Simulation summary

When FrPbBiCl6 (space group P312) is calculated with r2SCAN+rVV10 shifted to the HSE06 gap, the onset of direct absorption at 1 per μm is 4.73 eV, the theoretical onset above band gap is 0.27 eV, the onset of direct absorption at 10 per μm is 4.96 eV, the direct absorption at 589 nm is 0.00 per μm and the efficiency of an ideal solar cell 0.5 μm thick by direct absorption is 0.0 %.
When Nd2ZnMnO6 (space group C2/m) is calculated with r2SCAN+U shifted to the HSE06 gap (remark: 4f levels left out), the onset of direct absorption at 1 per μm is 3.71 eV, the theoretical onset above band gap is 0.22 eV, the onset of direct absorption at 10 per μm is 3.95 eV, the direct absorption at 589 nm is 0.00 per μm and the efficiency of an ideal solar cell 0.5 μm thick by direct absorption is 0.5 %.
When Mg₂Rb₃I₂Br₅ (space group I4/mmm, No. 139) is calculated with r2SCAN shifted to the HSE06 gap + spin-orbit coupling, the onset of direct absorption at 1 per μm is 4.10 eV, the theoretical onset above band gap is 0.23 eV, the onset of direct absorption at 10 per μm is 5.83 eV, the direct absorption at 589 nm is 0.00 per μm and the efficiency of an ideal solar cell 0.5 μm thick by direct absorption is 0.0 %.
When Ca₇KSi₃O₁₂F₃ (space group P31c, No. 159) is calculated with r2SCAN shifted to the HSE06 gap, the onset of direct absorption at 1 per μm is 7.06 eV, the theoretical onset above band gap is 0.48 eV, the onset of direct absorption at 10 per μm is 7.72 eV, the direct absorption at 589 nm is 0.00 per μm and the efficiency of an ideal solar cell 0.5 μm thick by direct absorption is 0.0 %.
We ran r2SCAN shifted to the HSE06 gap on LiK₂PO₄ (space group C2/m, No. 12) and found that its onset of direct absorption at 1 per μm is 8.15 eV, its theoretical onset above band gap is 1.38 eV, its onset of direct absorption at 10 per μm is 8.60 eV, its direct absorption at 589 nm is 0.00 per μm and its efficiency of an ideal solar cell 0.5 μm thick by direct absorption is 0.0 %.
When ZnMg₂S₃ (space group Cc, No. 9) is calculated with r2SCAN shifted to the HSE06 gap, the onset of direct absorption at 1 per μm is 4.13 eV, the theoretical onset above band gap is 0.03 eV, the onset of direct absorption at 10 per μm is 5.05 eV, the direct absorption at 589 nm is 0.00 per μm and the efficiency of an ideal solar cell 0.5 μm thick by direct absorption is 0.0 %.
We ran r2SCAN shifted to the HSE06 gap on CuDy₂Ge₄O₁₂ (space group P1̄, No. 2) (remark: 4f levels left out) and found that its onset of direct absorption at 1 per μm is 5.33 eV, its theoretical onset above band gap is 1.04 eV, its onset of direct absorption at 10 per μm is 5.88 eV, its direct absorption at 589 nm is 0.00 per μm and its efficiency of an ideal solar cell 0.5 μm thick by direct absorption is 0.0 %.
When YAlS3 (space group Ama2) is calculated with r2SCAN+rVV10 shifted to the HSE06 gap, the onset of direct absorption at 1 per μm is 3.54 eV, the theoretical onset above band gap is 0.25 eV, the onset of direct absorption at 10 per μm is 4.08 eV, the direct absorption at 589 nm is 0.00 per μm and the efficiency of an ideal solar cell 0.5 μm thick by direct absorption is 1.3 %.
When C₁₆H₂₀N₆O₈Zn (space group P1̄, No. 2) is calculated with r2SCAN+rVV10 shifted to the HSE06 gap, the onset of direct absorption at 1 per μm is 3.17 eV, the theoretical onset above band gap is 0.05 eV, the onset of direct absorption at 10 per μm is 3.29 eV, the direct absorption at 589 nm is 0.00 per μm and the efficiency of an ideal solar cell 0.5 μm thick by direct absorption is 3.0 %.
When C5H4O3N2 (space group Cmc21) is calculated with r2SCAN+rVV10 shifted to the HSE06 gap, the onset of direct absorption at 1 per μm is 4.82 eV, the theoretical onset above band gap is 0.73 eV, the onset of direct absorption at 10 per μm is 5.14 eV, the direct absorption at 589 nm is 0.00 per μm and the efficiency of an ideal solar cell 0.5 μm thick by direct absorption is 0.0 %.
When Li₃CsCl₄ (space group Cmcm, No. 63) is calculated with r2SCAN shifted to the HSE06 gap, the onset of direct absorption at 1 per μm is 6.92 eV, the theoretical onset above band gap is 0.15 eV, the onset of direct absorption at 10 per μm is 7.49 eV, the direct absorption at 589 nm is 0.00 per μm and the efficiency of an ideal solar cell 0.5 μm thick by direct absorption is 0.0 %.
When Tl3AcAs2O6 (space group P-3m1) is calculated with r2SCAN shifted to the HSE06 gap + spin-orbit coupling, the onset of direct absorption at 1 per μm is 3.44 eV, the theoretical onset above band gap is 0.11 eV, the onset of direct absorption at 10 per μm is 3.69 eV, the direct absorption at 589 nm is 0.00 per μm and the efficiency of an ideal solar cell 0.5 μm thick by direct absorption is 1.4 %.
We ran r2SCAN+rVV10 shifted to the HSE06 gap on C₁₄H₁₁O₄Rb (space group C2/c, No. 15) and found that its onset of direct absorption at 1 per μm is 4.70 eV, its theoretical onset above band gap is 0.24 eV, its onset of direct absorption at 10 per μm is 4.86 eV, its direct absorption at 589 nm is 0.00 per μm and its efficiency of an ideal solar cell 0.5 μm thick by direct absorption is 0.0 %.
We ran r2SCAN+U shifted to the HSE06 gap on CoPO4 (space group P21/c) and found that its onset of direct absorption at 1 per μm is 3.01 eV, its theoretical onset above band gap is 0.01 eV, its onset of direct absorption at 10 per μm is 3.36 eV, its direct absorption at 589 nm is 0.00 per μm and its efficiency of an ideal solar cell 0.5 μm thick by direct absorption is 4.4 %.
When KMgVO4 (space group R-3) is calculated with r2SCAN shifted to the HSE06 gap, the onset of direct absorption at 1 per μm is 5.46 eV, the theoretical onset above band gap is 0.02 eV, the onset of direct absorption at 10 per μm is 5.47 eV, the direct absorption at 589 nm is 0.00 per μm and the efficiency of an ideal solar cell 0.5 μm thick by direct absorption is 0.0 %.
We ran r2SCAN shifted to the HSE06 gap + spin-orbit coupling on Bi₂LiKF₈ (space group P1̄, No. 2) and found that its onset of direct absorption at 1 per μm is 5.55 eV, its theoretical onset above band gap is 0.68 eV, its onset of direct absorption at 10 per μm is 5.76 eV, its direct absorption at 589 nm is 0.00 per μm and its efficiency of an ideal solar cell 0.5 μm thick by direct absorption is 0.0 %.
When Ba3CrO5 (space group I4/mcm) is calculated with r2SCAN+U shifted to the HSE06 gap, the onset of direct absorption at 1 per μm is 3.25 eV, the theoretical onset above band gap is 0.04 eV, the onset of direct absorption at 10 per μm is 4.01 eV, the direct absorption at 589 nm is 0.00 per μm and the efficiency of an ideal solar cell 0.5 μm thick by direct absorption is 2.1 %.
We ran r2SCAN+U+rVV10 shifted to the HSE06 gap on TiK₃Cl₆ (space group P2₁/c, No. 14) and found that its onset of direct absorption at 1 per μm is 4.66 eV, its theoretical onset above band gap is 1.85 eV, its onset of direct absorption at 10 per μm is 4.81 eV, its direct absorption at 589 nm is 0.00 per μm and its efficiency of an ideal solar cell 0.5 μm thick by direct absorption is 0.9 %.
We ran r2SCAN+U shifted to the HSE06 gap on lithium manganese silicate (space group Pmn2₁, No. 31) and found that its onset of direct absorption at 1 per μm is 5.25 eV, its theoretical onset above band gap is 0.34 eV, its onset of direct absorption at 10 per μm is 6.50 eV, its direct absorption at 589 nm is 0.00 per μm and its efficiency of an ideal solar cell 0.5 μm thick by direct absorption is 0.0 %.
We ran r2SCAN+rVV10 shifted to the HSE06 gap on C₁₆H₄₀CuN₁₄ (space group I4/m, No. 87) and found that its onset of direct absorption at 1 per μm is 3.75 eV, its theoretical onset above band gap is 1.10 eV, its onset of direct absorption at 10 per μm is 3.78 eV, its direct absorption at 589 nm is 0.00 per μm and its efficiency of an ideal solar cell 0.5 μm thick by direct absorption is 0.4 %.
When GaFe₃Li₄O₈ (space group R3̄m, No. 166) is calculated with r2SCAN+U shifted to the HSE06 gap, the onset of direct absorption at 1 per μm is 3.77 eV, the theoretical onset above band gap is 0.81 eV, the onset of direct absorption at 10 per μm is 4.08 eV, the direct absorption at 589 nm is 0.00 per μm and the efficiency of an ideal solar cell 0.5 μm thick by direct absorption is 1.0 %.
We ran r2SCAN+U shifted to the HSE06 gap on NaLi2CeBr6 (space group R3) and found that its onset of direct absorption at 1 per μm is 6.14 eV, its theoretical onset above band gap is 1.32 eV, its onset of direct absorption at 10 per μm is 6.40 eV, its direct absorption at 589 nm is 0.00 per μm and its efficiency of an ideal solar cell 0.5 μm thick by direct absorption is 0.0 %.
We ran r2SCAN+U shifted to the HSE06 gap on Ti₂FeBa₄O₁₀ (space group Cmce, No. 64) and found that its onset of direct absorption at 1 per μm is 3.73 eV, its theoretical onset above band gap is 0.45 eV, its onset of direct absorption at 10 per μm is 3.86 eV, its direct absorption at 589 nm is 0.00 per μm and its efficiency of an ideal solar cell 0.5 μm thick by direct absorption is 0.5 %.
We ran r2SCAN+rVV10 shifted to the HSE06 gap on K3Pm2TbSe6 (space group C2/m) (remark: 4f levels left out) and found that its onset of direct absorption at 1 per μm is 3.32 eV, its theoretical onset above band gap is 0.68 eV, its onset of direct absorption at 10 per μm is 3.45 eV, its direct absorption at 589 nm is 0.00 per μm and its efficiency of an ideal solar cell 0.5 μm thick by direct absorption is 1.7 %.